GGA-PBEsol gives the (10-10) facet of L11 CoPt (R-3m, rhombohedral) (slab thickness = 5.4 Å) an average nearest-neighbor distance of 2.479 Å, a film thickness t from the outermost nuclear positions of 4.584 Å and a shortest nearest-neighbor distance of 2.413 Å.
GGA-PBE gives a substitutional Pb dopant (PbSb) in rhombohedral Sb (R-3m, rhombohedral) (substituted fraction x = 1/32) (remark: doubtful) a density of states within about 0.4 eV of the Fermi energy of 0.204 states/eV per atom.
rev-vdW-DF2 predicts that an As dopant on a Te site (AsTe) (next to 3 Mo) in hexagonal ordered W0.5Mo0.5Te2 (P-6m2, hexagonal) (substituted fraction x = 1/16) has a lattice constant a of 3.531 Å, a unit-cell parameter c of 13.81 Å, a mean distance between the dopant and its 3 nearest neighbours of 2.550 Å and a relative change in volume per atom of -2.081 %.
AM05 predicts that a neutral Al vacancy (VAl) in cubic AgAl2Pd (Fm-3m, cubic) (32-atom supercell, referenced to the pure elements) (remark: doubtful: it includes the strain energy of another functional's geometry) has a defect formation enthalpy ΔHf of 0.89 eV.
PET-OMAD-S (machine-learned potential) gives orthorhombic CGe4Si4Sn (Imm2, orthorhombic) a V/N of 19.9 Å^3/atom.
As measured, bulk Bi (R-3m) has a smallest direct gap of 0.01 eV (semimetal, gap at L point, approximate). GGA-PBEsol predicts that the (11-20) facet of rhombohedral Bi (R-3m, rhombohedral) (slab thickness = 9.1 Å) has a calculated VBM–CBM gap of 0.00 eV.
Experiment gives bulk PbSe (NaCl type, Fm-3m) a band gap of 0.26 eV (at L). HSE gives the (110) facet of clausthalite (PbSe) (slab thickness = 4.4 Å) a calculated VBM–CBM gap of 2.21 eV.
GGA-PBEsol predicts that the (111) surface of MgZr3 (Pm-3m) (5.1 Å film) has a density of states within about 0.2 eV of the Fermi energy of 1.545 states/eV per atom.
GGA-PBE predicts that the (110) facet of CsCl-type TiZn (slab thickness = 8.8 Å) (remark: doubtful: it includes the strain energy of another functional's geometry) has a specific surface energy of 2.11 J m-2.
rVV10 predicts that a P dopant on a S site (PS) (site 3 of 3) in trigonal ordered WS1.5Se0.5 (P3m1, trigonal) (substituted fraction x = 1/12) has a ΔE_sub of 1.66 eV.
GGA-PBEsol predicts that monoclinic ordered Mg0.25Cd0.75S0.5Se0.5 (Cm, monoclinic) (remark: without LO-TO splitting) has an ω_max(Γ) of 313 cm^-1.
WC gives the (110) facet of tetragonal GeMoSi (I4mm, tetragonal) (slab thickness = 4.6 Å) a density of states within about 0.2 eV of the Fermi energy of 0.736 states/eV per atom.